First-principles data

Compound  Symmetry  System  Functional  Remark  Mean electron mass [electron masses]
MoWO6  -  two-dimensional crystal, +1.5% uniaxial strain along a shortest lattice vector, other dimensions held  PBEsol+U  -  0.35
cubic BaBF4I  #216  -  DFT (PBE)  doubtful  0.42
rhombohedral Cd5S4Se  #160  at 2 GPa  mBJ  -  0.23
triclinic TiGeSi2N4O2  #1  -  DFT (PBEsol)  doubtful  1.39
rhombohedral Pb2NaCsF6  #146  -  DFT (PBE)  -  0.74
rhombohedral Ni2BaSb2O8  #146  -  DFT (PBEsol)  doubtful: the gap is so narrow that the bands may be inverted  0.35
In5GaSe5S  P3m1  -  PBEsol+D3  doubtful: the gap is so narrow that the bands may be inverted  0.06
SnSSe  -  sheet  DFT (PBE)  -  0.35